First-principles data

Within RPBE, Rh self-diffusion along the coincidence interface of Rh(111) with Al-terminated α-Al2O3(0001) (matched at 3:1 surface cells, rotated by 30°, Al2O3 strained by -2.2% and -2.2%) (remark: the same calculation in r2SCAN missed its lab check; an idealized interface; the cell's two interfaces act on each other across the thin layer) is found to have an E_f(V_Rh) of 0.90 eV and a SIA formation energy of Rh of 2.76 eV.